crystal; symmetry; system; functional; result
L12 NiPt3; -; -; DFT (r2SCAN); "D(E) averaged from about 0.2 eV below to about 0.2 eV above EF 1.327 states/eV per atom; spin polarization P close to the Fermi level -47.57 %; maximum local spin moment 1.049 μB"
LiPt4Au2Cd; No. 47; -; DFT (PBEsol); D(E) averaged from about 0.2 eV below to about 0.2 eV above EF 0.498 states/eV per atom
TiTaCo6; No. 123; +2.25% shear strain between [110] and [001]; DFT (PBEsol); D(E) averaged from about 0.2 eV below to about 0.2 eV above EF 1.074 states/eV per atom
tetragonal molybdenum(IV) oxide; -; at 5 GPa, started as rutile; DFT (LDA); "D(E) averaged from about 0.2 eV below to about 0.2 eV above EF 1.005 states/eV per atom; spin polarization P close to the Fermi level 29.66 %; maximum local spin moment 1.107 μB"
CaWO3; No. 221; -; DFT (r2SCAN); "D(E) averaged from about 0.2 eV below to about 0.2 eV above EF 0.321 states/eV per atom; Hill shear modulus 56.05 GPa; Young's modulus (Voigt–Reuss–Hill average) 154.8 GPa; elastic constant C11 427.4 GPa; elastic constant C12 110.5 GPa; elastic constant C44 22.98 GPa"
HfNbAlC; No. 164; -; DFT (PBE); D(E) averaged from about 0.2 eV below to about 0.2 eV above EF 0.317 states/eV per atom
NiTi2; Fm-3m; -; DFT (PBEsol); "D(E) averaged from about 0.2 eV below to about 0.2 eV above EF 1.795 states/eV per atom; average vF 2.177 10⁵ m/s"
anti-NiAs-type niobium mononitride; -; -0.5% biaxial strain in the (0001) plane; DFT (PBE); "D(E) averaged from about 0.2 eV below to about 0.2 eV above EF 0.193 states/eV per atom; average vF 4.693 10⁵ m/s; elastic strain energy 1.253 meV per atom; average in-plane stress (tensile positive) -3.768 GPa"